Computed values

diamond cubic silicon (space group Fd-3m), Zn_Si–C_i complex, net charge -1, spin state S = 1/2, defect symmetry ~C2v / r²SCAN on HSE06 geometries (remark: a lower, rearranged state exists) / integrated spin density summed over all C sites 0.57 electrons / integrated spin density summed over all Si sites 0.42 electrons / integrated spin density summed over all Zn sites 0.01 electrons
4H-SiC (space group P63mc), interstitial Ta, 4H polytype, charge 0, spin 1/2, about C3v symmetry / r²SCAN on HSE06 geometries / integrated spin density summed over all C sites 0.31 electrons / integrated spin density summed over all Si sites 0.33 electrons / integrated spin density summed over all Ta sites 0.37 electrons
periclase (magnesia), C_O center, q = 0, S = 1, approximate D_3d symmetry / PBEsol on HSE06 geometries / integrated spin density summed over all C sites 1.36 electrons / integrated spin density summed over all Mg sites 0.27 electrons / integrated spin density summed over all O sites 0.37 electrons
β-silicon nitride, C_N–H_i complex, S = 1/2 center of charge -1 and roughly Cs symmetry, on the N site coordinated by 3 Si at 1.74 Å on average / r²SCAN on HSE06 geometries (remark: this charge is never the stable one) / integrated spin density summed over all C sites 0.02 electrons / integrated spin density summed over all H sites 0.01 electrons / integrated spin density summed over all N sites 0.36 electrons / integrated spin density summed over all Si sites 0.62 electrons
α-quartz silicon dioxide (space group P3221), C_i center, defect charge +1, electron spin 1/2, point symmetry ~C1 / DD-PBE0 on HSE06 geometries (remark: a lower, rearranged state exists) / integrated spin density summed over all C sites 0.20 electrons / integrated spin density summed over all O sites 0.60 electrons / integrated spin density summed over all Si sites 0.20 electrons
baddeleyite (zirconium oxide), C_O center, charge state +2, S = 1, O site with 3 Zr neighbors at 2.09 Å on average, approximate C1 symmetry / HSE06 (remark: this charge is never the stable one; the ground state is unsure) / integrated spin density summed over all C sites 1.21 electrons / integrated spin density summed over all O sites 0.51 electrons / integrated spin density summed over all Zr sites 0.28 electrons
carbon (C) (space group Fd-3m), F_C center, net charge -2, electron spin 1/2, roughly Cs local symmetry / HSE06 / integrated spin density summed over all C sites 0.93 electrons / integrated spin density summed over all F sites 0.07 electrons
HfZrO4 (space group Pc), C on O's site next to a vacancy of O, polar orthorhombic phase, Hf and Zr in alternate (001) planes, charge -1, spin 1/2, on the O site with 1 Hf and 2 Zr at a mean 2.11 Å and the O site with 2 Hf and 2 Zr at a mean 2.19 Å, about C1 symmetry / PBEsol on HSE06 geometries (remark: this charge is never the stable one) / integrated spin density summed over all C sites 0.06 electrons / integrated spin density summed over all Hf sites 0.19 electrons / integrated spin density summed over all O sites 0.29 electrons / integrated spin density summed over all Zr sites 0.46 electrons